GaF3 (gallium fluoride) [Cmcm, No. 63] by r2SCAN => Ga 4s orbital occupancy per atom 0.4, Ga 4s-band center vs. VBM (occupied states) -5.24 eV, Ga 4p orbital occupancy per atom 0.6, Ga 4p-band center vs. VBM (occupied states) -2.96 eV, F 2p orbital occupancy per atom 5.6, F 2p-band center vs. VBM (occupied states) -1.42 eV